Simulation summary

Formula  System  Theory  Remark  In 3d binding energy relative to the average for indium in the defect-free film [eV]
amorphous InGaZnO4 of low density (5.53 g/cm³)  In atom (with a share of the trapped electrons; neighbours O at 2.06, 2.13, 2.29 and 2.40 Å; nearest metal In at 2.76 Å; 2.03 Å from the defect) at an O vacancy (charge 0; the missing O was bonded to 4 In; nearest metals In at 2.0 Å, In at 2.1 Å, In at 2.5 Å, In at 2.5 Å and Ga at 3.5 Å)  HSE06 ΔSCF on r2SCAN geometries  not checked against measurements; a learned potential made the glass  -0.38